Computed values

3C-CSi, Zr_C center, relaxed off-site Zr, interstitial–vacancy-like configuration, defect charge +2 | HSE06 (partly with r2SCAN force constants) + T-matrix (remark: not checked against measurements; the defect's scattering is probably a little low; a weak resonance can come from the cell's size; from a small supercell, whose images affect the defect strongly) | frequency of resonant phonon scattering: 5.1 THz
zinc-blende AsIn, As vacancy, charge state +1 | PBEsol (partly with r2SCAN force constants) + T-matrix (remark: not checked against measurements; the defect's scattering is probably a little low; a weak resonance can come from the cell's size; the host's gap nearly or wholly closes in this functional; a lower structure may have been missed; this charge state may not be the stable one) | frequency of resonant phonon scattering: 2.2 THz